| Formula | Symmetry | Case | Functional | Remark | Result |
|---|---|---|---|---|---|
| reaction Ti(N(CH3)2)2Cl2* → Ti(N(CH3)2)Cl2* + N(CH3)2* on Si-terminated C54-TiSi2(111) precovered with 17.6 Si per nm² | - | simulation cell of 1.36 nm² in the surface plane | rev-vdW-DF2 | this method missed its lab check on clean surfaces' barriers; the surface itself rearranges; the layer rearranges into a lower form than its reference; the layer has a lower arrangement that the search missed; the saddle has no imaginary mode on a rigid slab; counts from the reactant's rearranged layer; the search may have missed a lower arrangement of the layer; DFT didn't follow the whole path | activation barrier from the adsorbed reactant 0.05 eV; reverse activation barrier from the separately adsorbed products 1.59 eV |
| metathesis reaction Ga(C2H5)3 + AlCl3 → Ga(C2H5)2Cl + Al(C2H5)Cl2 in the gas phase | - | - | PW6B95-D3(BJ)//ωB97X-D3(BJ) | not checked against measurements | reaction enthalpy at 298 K -18.7 kJ/mol |
| an extra Zn atom in hydrogenated amorphous silicon carbonitride (SiCN:H) with 21% H | - | charge 0, mean over cells | DD-PBE0 on r2SCAN geometries | not checked against measurements; the glass is a bond-switching model; the guest binds to a flaw of the glass in some cells; may be too low, as a lower state was found; an electronic state is unsure; a lower path may be missing | barrier to migrate 10 Å from its lowest site 3.24 eV |
| gas-phase dissociation Hf(NEt2)3⁻ → Hf(NEt2)2 + NEt2⁻ | - | - | ωB97M-V//ωB97X-D3(BJ) | not checked against measurements; more diffuse functions might bind the anion more | dissociation energy at 0 K 3.23 eV |
| amorphous In-Ga-Zn oxide (In:Ga:Zn = 1:3:2) | - | O atom (bonded to 2 Ga and 1 Zn; 2.63 Å from the defect) at an O vacancy (charge +2; the missing O was bonded to 2 In, 1 Ga and 1 Zn; nearest metals In at 2.1 Å, Ga at 2.2 Å, Zn at 2.5 Å, Zn at 3.6 Å and In at 3.6 Å) | HSE06 on r2SCAN geometries | such values missed their lab check; a learned potential made the glass | quadrupole coupling C_Q of ¹⁷O -3.13 MHz |
| amorphous WO3 slab with a surface OH density of 4.1 per nm², modeling the native oxide on tungsten | - | tetrakis(dimethylamido)hafnium adsorbed on a full inhibitor layer of acetic acid (bound by AcOH + OH* → C2H3O2* + H2O; 3.4 per nm²), lateral cell area: 1.46 nm² | r2SCAN+rVV10 | may be too low, as electrons probably enter the slab's coarsely sampled conduction band; one patch of a glass that a learned potential made | shortest distance from the molecule's Hf to an inhibitor's O 2.34 Å; shortest distance from the molecule's Hf to the surface's O 2.22 Å; height of the precursor's Hf above the undisturbed layer's top heavy atom 0.2 Å; net Bader charge of the adsorbed molecule 0.89 e |
| an N dangling bond (backed by three Ga) near the interface of SiO2 on the polar faces of Al0.25Ga0.75N | - | 1.1 Å into the Al0.25Ga0.75N from interface 2, the N face, (000-1), of Al0.25Ga0.75N against SiO2, Fermi level at the VBM of Al0.25Ga0.75N, against H2 molecules | HSE06 | one site in one model; not checked against measurements | formation energy from the H-passivated site (charge 0) 2.70 eV; formation energy from the H-passivated site (charge -1) 4.63 eV |
| Si(100)-(2×1), with one H on each dimer atom, after replacing 6.8 H per nm² by Cl | - | reaction H(surface) + 1/2 Cl2(g) → Cl(surface) + 1/2 H2(g), 1.18 nm² cell | RPBE//r2SCAN+rVV10 | r2SCAN+rVV10 missed its lab check on metals | mean reaction energy (from zero up to this coverage) -1.48 eV |
| RhAl | Pm-3m, no. 221 | tungsten replacing aluminum (WAl) | PBEsol + defect scattering theory | not checked against measurements | residual resistivity in the dilute limit 33.7 μΩ cm per at.% |
| hydrogen interstitial (H_i) in amorphous Ga-Zn oxide with Ga:Zn = 1:2 | - | defect charge -1, H bridging two Zn at 1.69 and 1.72 Å, H to nearest O 2.54 Å | r2SCAN | a learned potential made the glass; this method's wavenumbers just missed their lab check | highest harmonic wavenumber of H 1354 cm-1; Bader charge of H -0.43 e |
| loss of SiCl3 from (SiCl3)2O to give SiCl3O in the gas phase | - | parent molecule: hexachlorodisiloxane | PBE0-D3(BJ)//ωB97X-D3(BJ) | not checked against measurements | bond dissociation energy at 0 K 5.64 eV |
| perovskite SrTiO3 with 5 Zr for Ti in 8 formula units | - | one quasi-random cell, stress-free | HSE06 on r2SCAN+rVV10 geometries | not checked against measurements | energy relative to 0.375 perovskite SrTiO3 + 0.625 perovskite SrZrO3 70.8 meV per formula unit |
| ordered PbZr0.5Ti0.5O3 | R3m, no. 160 | aluminum replacing titanium (AlTi), each chemical potential set to the energy per atom of the pure element | r2SCAN with HSE06 band edges | not checked against measurements | formation energy with Fermi level in mid gap 1.46 eV; most stable charge with Fermi level in mid gap -1 e |
| gaseous InMe(OEt)⁻ | - | singlet, anion of: ethoxo(methyl)indium | ωB97X-D3(BJ) | - | zero-point energy 2.790 eV |
| GaAs | - | arsenic–oxygen complex (AsGa–OAs), most stable configuration of each charge state | DD-r2SCAN | - | transition level above valence band (+1/-1) 1.20 eV; pressure coefficient of the transition level's height above the valence band (+1/-1) 6 meV/GPa; pressure coefficient of the transition level's depth below the conduction band (+1/-1) 107 meV/GPa |
| aqueous cleavage of the Ge-O bond of GeH2(GeH3)-OH (a cluster model of germanium) by HF2⁻ | - | 3 extra explicit H2O, [etchant] = 1 M, associative pathway | r2SCAN-D4/SMD//B3LYP-D4 | this method missed its lab check; no saddle was found, so a constrained structure stands in for it | Gibbs energy of the first transition state relative to the separated reactants (Ge-F forms and H transfer, 25 °C) 55.0 kJ/mol; Gibbs energy of the second transition state relative to the separated reactants (Ge-O breaks, 25 °C) 30.3 kJ/mol |
| displacement of 2 H2O from [Sn(H2O)5]²⁺(aq) by C2H2N3⁻(aq) to form [Sn(C2H3N3)(OH)(H2O)2]⁺(aq) | - | ligand, in any protonation state: 1,2,4-triazole | ωB97M-V/SMD//B3LYP-D4 with no outer waters | this method missed its lab check; the method's mean absolute error on like measurements is 8.1 log units | log10 of the binding constant at 25 °C 15.2; standard Gibbs energy of reaction at 25 °C -86.8 kJ/mol |
| gaseous GeH2(PH3)⁻ | - | doublet, in loosely held pieces, anion of: dihydrido(phosphine)germanium | ωB97X-D3(BJ) | - | shortest Ge-H distance 1.616 Å; Ge-P distance 4.027 Å |
| isolated system of one neutral cadmium atom and one neutral thallium atom | - | zero of energy at infinitely separated atoms, lowest electronic state obtained | scalar-relativistic LDA | not checked against measurements | interaction energy (0.9 Å apart) 512.2 eV; interaction energy (1 Å apart) 326.9 eV; interaction energy (1.1 Å apart) 212.5 eV |
| otherwise H-covered Si0.75Ge0.25(001)-2×1 | - | reaction Si2H6(g) → SiH3* + SiH3* (dissociative adsorption) at the two atoms of one dimer (bare Si and bare Si), 2.41 nm² cell | RPBE//r2SCAN+rVV10 | r2SCAN+rVV10 missed its lab check on barriers; one random arrangement of the alloy | activation barrier (from the adsorbed state) 0.67 eV; transition-state energy (relative to the separated reactants) 0.82 eV; reverse barrier 2.71 eV; overall barrier (largest rise from any state to a later one) 0.82 eV |
| amorphous SiO2 of ordinary density, built by bond switching | - | one CO2 molecule, at one cell's bottleneck, in a ring of 7 Si and 7 O atoms, centred 2.04 Å from the nearest atom of the undisturbed glass, closest contact C to O 2.38 Å | PBE0-D3(BJ) on r2SCAN+rVV10 geometries | not checked against measurements; the glass is a bond-switching model | barrier to permeation (highest point of the easiest path through the glass, relative to the free gas) 1.08 eV; barrier to diffusion (highest point of the easiest path through the glass, relative to the lowest site) 1.47 eV |
| B at the Σ3 (111)[1-10] symmetric tilt grain boundary in bcc W | - | one solute atom per 0.70 nm² | PBEsol | only its sign in r2SCAN was checked against measurements | Rice-Wang change in the work of separation per solute atom (negative if embrittling) (solute at its most stable site on either fracture surface) 1.24 eV |
| acetylacetonate release AlH2(acac)* → AlH2* + acac* on rhodium (111) | - | acac: acetylacetonate | optB88-vdW//rev-vdW-DF2 | this method puts whole depositions too far uphill; a bond is so stretched that an adsorbate may be little more than its pieces | reaction energy (each species adsorbed separately) 0.57 eV |
| gas-phase reaction GeOF2⁻ → GeOF + F⁻ | - | - | ωB97M-V//ωB97X-D3(BJ) | not checked against measurements | dissociation energy at 0 K 3.62 eV |
| Al substituting for Ti at the coincidence interface of C54 TiSi2(001) with Si-terminated 3C-SiC(111) | - | a single solute atom per 0.59 nm², 3:7 in-plane cell ratio, misoriented by 10.7°, SiC strained 1.6%/1%, shortest axis taken as a and longest as c | r2SCAN | this method missed its lab check; an idealized interface, with no sites tried inside the SiC; includes a transfer of charge that parted faces wouldn't have | Rice-Wang change in the work of separation per solute atom (negative if embrittling) (solute on the SiC fracture surface) -0.58 eV; change in the work of separation per area (solute on the SiC fracture surface) -0.16 J/m² |
| hydroxylated anatase TiO2 (001) slab, 4.7 terminal OH per nm², 4.7 OH per nm² replaced by Br | - | lateral cell area of 1.28 nm² | r2SCAN+rVV10 | - | number of broken back bonds in the cell 0.0 |
| the gas-phase dissociation BiF4⁺ → BiF3⁺ + F | - | - | ωB97M-V//ωB97X-D3(BJ) | not checked against measurements; unsure, as CCSD(T) disagrees | dissociation energy at 0 K 2.10 eV |
| the second transition state in the aqueous cleavage of the Si-O bond of SiF3-OSO2OH (a cluster model of SiO2 in sulfuric acid) by F⁻ | - | 3 further explicit waters, etchant at 1 mol/L, associative path; at this point: Si-O forms and H transfer | B3LYP-D4/C-PCM | - | Si-O distance (bond to the leaving group) 1.729 Å; magnitude of the imaginary frequency 80 cm-1; Si-O distance (forming bond) 2.729 Å; angle between the forming bond and the bond to the leaving group 74 degrees |
| isolated system of one neutral boron atom and one neutral fluorine atom | - | zero of energy at infinitely separated atoms, lowest electronic state obtained | scalar-relativistic PBE0 | not checked against measurements | interaction energy (0.6 Å apart) 69.17 eV; interaction energy (0.7 Å apart) 31.27 eV; interaction energy (0.8 Å apart) 11.17 eV; interaction energy (0.9 Å apart) 0.738 eV; interaction energy (1 Å apart) -4.455 eV; interaction energy (1.1 Å apart) -6.822 eV |
| bare Co(0001) | - | ordered monolayer of the carboxylic acid C7H6O2 (R-COOH → RCOO* + ½ H2, R = phenyl), 3.17 molecules per nm², 1 per cell | rev-vdW-DF2 | not checked against measurements; uncertain by about 0.2 μB | change in the ferromagnetic slab's spin moment on coating -0.1 μB per molecule |
| MgO | Fm-3m | Al on Mg's site, in the growth that favours it most, with chemical potentials relative to the elements of 0 eV for Al and -0.34 eV for Mg | r2SCAN with HSE06 band edges + a hydrogenic model with r2SCAN's band mass | not checked against measurements | formation energy with Fermi level at valence band top (charge 0) 2.45 eV |
| gas-phase reaction GaCl2 → GaCl + Cl | - | - | a collision-limit estimate on ωB97M(2)//PBE0-D3(BJ) | not checked against measurements | log10 of an upper bound on the high-pressure rate constant in s⁻¹ (200 °C) -6.0; log10 of an upper bound on the high-pressure rate constant in s⁻¹ (300 °C) -2.3; log10 of an upper bound on the high-pressure rate constant in s⁻¹ (400 °C) 0.3 |